DFT results

Calculations on the band of the O-H stretch of weakly hydrogen-bonded OH bonded to Hf and two La (one mode per cell) at the reacting site before the step O-H* + O-HfCl3* → (O)2HfCl2* + HCl (earlier: HfCl4 binds at O-H and loses Cl as HCl) on hydroxylated hexagonal La2O3(0001), with 10.0 OH per nm² (1.2 nm² cell) with PBEsol (remark: not checked against measurements; one of several forms of this termination; rough, from few k-points) yield an infrared intensity per cell, sum of the two in-plane polarizations of 16 km/mol.